Q: What does rev-vdW-DF2 give for InAlSb2 (R3m) (+2% biaxial strain in the (0001) plane, other dimensions held)?
A: The min. optical phonon freq. at Γ (imag. as negative) is 37.69 cm⁻¹.

Task: estimate the MACE-MPA-0 (machine-learned potential) result for zirconium germanate (R-3m).
Answer: min. optical phonon freq. at Γ (imag. as negative) -133.1 cm⁻¹

Task: estimate the DFT-PBEsol result for LiBi4Nb3O14 (C2/c).
Answer: min. optical phonon freq. at Γ (imag. as negative) 44.72 cm⁻¹, one-third of the trace of the high-frequency dielectric tensor 6.529 and mean long-wavelength refractive index 2.555

Q: What does DFT-PBEsol give for Cu2GaAlO4 (P-3m1)?
A: The min. optical phonon freq. at Γ (imag. as negative) is 60.94 cm⁻¹, the one-third of the trace of the high-frequency dielectric tensor is 5.787, the mean long-wavelength refractive index is 2.406 and the birefringence n∥ − n⊥ relative to the optic axis is -0.320.